{"compound": "orthorhombic ZnZrTa", "space_group": "Cmme", "method": "PBEsol", "bulk modulus K [GPa]": 127}